## lithium orthozirconate (Cmcm, #63)
DFT (PBE) results
calculated direct band gap: 4.752 eV

## PbSnSeTe (R3m, #160), uniaxial strain ∥ [0001]: -3.6%, transverse dimensions constant
hybrid DFT (HSE06) results
calculated direct band gap: 0.350 eV